## brownmillerite Ca2FeAlO5, wavelength: 589
DFT-HSE06 results
refractive index at 589 nm on HSE06's bands: 1.90
birefringence at 589 nm on HSE06's bands: 0.103

## Ti3VGa2N2 (P3m1)
PBEsol+DMFT at 600 K, paramagnetic results
mass enhancement by DMFT: 1.27
electronic heat capacity coefficient γ by DMFT, per formula unit: 15.8 mJ/(mol K²)
instantaneous local moment by DMFT: 1.92 μB
lasting local moment by DMFT: 0.40 μB
paramagnet's gap by DMFT: 0.0 eV

## Cr2GaC (P6_3/mmc)
the RPA on formation and cohesion (on r2SCAN's orbitals) results
cohesive energy by the RPA: 4.40 eV per atom
formation energy by the RPA: -0.131 eV per atom

## In2AsP (P-4m2), (112) surface
r2SCAN+rVV10 results
surface energy: 0.76 J/m2

## Mg7Sn (P-6m2)
DFT-r2SCAN results
energy of formation: -0.04 eV/atom

## Sc4SiS2 (Cmcm), (011) slab
DFT-r2SCAN results
work function: 2.73 eV

## Sc2Mg (Cmcm)
DFT-r2SCAN results
volume: 24.0 Å³/atom

## Li4Al3Cr3Sb2O16 (Cm)
r2SCAN+U results
volume: 9.7 Å³/atom